According to r²SCAN+rVV10, the band of the rock of CH3 bonded to N (mixed with the bend of OH bonded to two Al; the 2nd highest in wavenumber of 3 such; 2 modes per cell) at the reacting site after the step O-H* + SiMe2(NMe2)2 → O-SiMe2(NMe2)* + HNMe2 on hydroxylated α-Al2O3(0001) surface with 15.3 bridging OH groups per nm² (1.4 nm² surface cell) (remark: not checked against measurements; the product may have lower forms) has an IR band intensity per simulation cell (electric field along the surface normal) of 2.6 km/mol.

At the r²SCAN+rVV10 level, a substrate-free film of 6 cation layers cut parallel to (001) from crystalline TiO2 of the α-PbO2 structure type (Pbcn) (Miller indices referred to a 4.5 × 5.5 × 4.9 Å cell, clean surface) (remark: this method missed its lab check) shows a bulk-referenced out-of-plane strain between cation planes 1 and 2 (labeled from the surface, two-face average) of -3.2 %, a bulk-referenced out-of-plane strain between cation planes 2 and 3 (labeled from the surface, two-face average) of 2.5 % and a bulk-referenced out-of-plane strain between cation planes 3 and 4 (labeled from the surface, two-face average) of -1.6 %.

According to RPBE//rev-vdW-DF2, CH3C(CH3)N* dissociation to CH3C(CH2)N* + H* at the (321) surface of molybdenum has an energy barrier for the surface reaction from the adsorbed initial state of 0.44 eV.

According to scalar-relativistic LDA, the isolated neutral Na–S diatomic system (lowest state found, referenced to the free atoms) (remark: not checked against measurements) has an interaction energy ΔE_int at 0.4 Å of 843.7 eV, an interaction energy ΔE_int at 0.45 Å of 645.6 eV, an interaction energy ΔE_int at 0.5 Å of 497.5 eV, an interaction energy ΔE_int at 0.6 Å of 280.2 eV, an interaction energy ΔE_int at 0.7 Å of 161.4 eV and an interaction energy ΔE_int at 0.8 Å of 97.13 eV.

At the HISS + transition-state theory with a kT/h prefactor level, vacant O site near the junction of Al2O3 with the (001) surface of Ge (0.4 Å into the amorphous Al2O3 from interface 1, the upper (001) face of Ge against Al2O3, total charge 0, reaction: among the atoms of the O vacancy + H2, a step that breaks Ge-H, Ge-H and Al-O and forms Ge-H, Ge-H, Ge-O, O-Al, Al-O and Al-H) (remark: one path at one site in one model; a more direct path may be much lower; not checked against measurements) shows a log10 of the forward rate constant (s⁻¹) from the ZPE-corrected barrier at 125 °C of -6.4, a log10 of the forward rate constant (s⁻¹) from the ZPE-corrected barrier at 400 °C of 1.7, a decadic logarithm of the ZPVE-corrected rate constant of the reverse reaction in s⁻¹ at 125 °C of 3.1 and a decadic logarithm of the ZPVE-corrected rate constant of the reverse reaction in s⁻¹ at 400 °C of 7.3.

According to rev-vdW-DF2, Mo(HBr)N adsorbed on Mo/N-terminated β-Mo2N(001) (remark: this method missed its lab check) has a ΔE_form (ref. Mo(s), HBr(g), NH3(g), H2(g)) of 0.55 eV.

At the RPBE//rev-vdW-DF2 level, an adlayer of ScCp on Al/Sc-terminated Al3Sc(111) (supercell area of 2.03 nm²) (remark: not checked against measurements) shows an average formation energy per adsorbed species at 0.5 per square nanometre, referred to solid scandium and the gases CH4 and H2 of 4.67 eV, an average formation energy per adsorbed species at 1.0 per square nanometre, referred to solid scandium and the gases CH4 and H2 of 4.78 eV, an average formation energy per adsorbed species at 1.5 per square nanometre, referred to solid scandium and the gases CH4 and H2 of 4.75 eV, an average formation energy per adsorbed species at 2.0 per square nanometre, referred to solid scandium and the gases CH4 and H2 of 4.81 eV, an average formation energy per adsorbed species at 2.5 per square nanometre, referred to solid scandium and the gases CH4 and H2 of 4.83 eV and an average formation energy per adsorbed species at 3.0 per square nanometre, referred to solid scandium and the gases CH4 and H2 of 4.90 eV.

According to ωB97M-V//ωB97X-D3(BJ), the gas-phase dissociative electron attachment e⁻ + FeCpMe(CO) → FeMe(CO)⁻ + Cp (remark: not checked against measurements; spin-contaminated) has a thermochemical threshold at 0 K of 2.11 eV.